Simulation summary

- Sr4Au2N [I4/mmm], point defect V_Sr^0 (10-fold site), supercell of 35 atoms: HSE DOS near EF (about ±0.4 eV) 0.406 states/eV per atom